r2SCAN predicts that YTeO<sub>3</sub>F in P2<sub>1</sub>/m, monoclinic has a mean net atomic charge of Y from Bader analysis of 2.36 e, a mean net atomic charge of Te from Bader analysis of 2.34 e, a mean net atomic charge of O from Bader analysis of -1.29 e and a mean net atomic charge of F from Bader analysis of -0.83 e.
r2SCAN predicts that MgAl2S4 in Fd-3m has a K<sub>0</sub> of 87 GPa.
r2SCAN predicts that RhGaO<sub>3</sub> in R-3, rhombohedral has an elastic tensor component C<sub>11</sub> of 381 GPa, an elastic tensor component C<sub>12</sub> of 181 GPa, an elastic tensor component C<sub>13</sub> of 174 GPa, an elastic tensor component C<sub>33</sub> of 312 GPa, an elastic tensor component C<sub>44</sub> of 109 GPa and an elastic tensor component C<sub>14</sub> of 2.7 GPa.
r2SCAN predicts that LaRu2Si2N in I4/mmm has a formation enthalpy of -1.03 eV per atom.